Calculated properties

Task: estimate the LDA (VWN) result for Al3Cu2Ir in P-3m1, No. 164.
Answer: mean density of states in a window of roughly ±0.2 eV centred on EF 0.268 states/eV per atom

Task: estimate the WC result for A15 PtMo3 in Pm-3n, No. 223.
Answer: mean density of states in a window of roughly ±0.2 eV centred on EF 0.932 states/eV per atom

Q: What does LDA give for Hf3MoCo2Ge3 in Amm2?
A: The mean density of states in a window of roughly ±0.2 eV centred on EF is 0.545 states/eV per atom.

Q: What does PBEsol give for SnIn3 in P6_3/mmc, No. 194 (remark: doubtful)?
A: The mean density of states in a window of roughly ±0.2 eV centred on EF is 0.467 states/eV per atom.